{"formula": "sodium manganese titanium sulfide (Na3Mn2TiS6)", "sg": "C2/m", "xc": "DFT (r2SCAN)", "volume [A^3/atom]": 19}
{"formula": "barium protactinium oxide (Ba3PaO6)", "sg": "R-3", "xc": "DFT (r2SCAN)", "volume [A^3/atom]": 21}